DFT-r2SCAN predicts that the IrSrZn2 (10-10) surface [R-3m] (9.9 Å thick film) has an average nearest-neighbour interatomic distance of 2.644 Å, a geometric slab thickness excluding atomic radii of 8.405 Å and a minimum nearest-neighbour distance of 2.401 Å.

DFT-r2SCAN predicts that the InLiO6Si2 clinopyroxene (001) surface (5.1 Å thick film) has an average nearest-neighbour interatomic distance of 1.679 Å, a geometric slab thickness excluding atomic radii of 5.186 Å and a minimum nearest-neighbour distance of 1.571 Å.

DFT-HSE06 gives the (10-10) surface of NaIrS2 [P-3m1] (12.6 Å film) an average nearest-neighbour interatomic distance of 2.459 Å, a geometric slab thickness excluding atomic radii of 11.28 Å and a minimum nearest-neighbour distance of 2.259 Å.

DFT-PBEsol gives a (100) film of YNi2Zn4 (about 10 Å thick (on the ordered crystal's own axes), with Hg for the outermost Zn) an average nearest-neighbour interatomic distance of 2.544 Å, a thickness d from the bottommost to the topmost atom of 9.418 Å and a minimum distance d_min from a substitution site to any atom in the rest of the slab of 2.745 Å.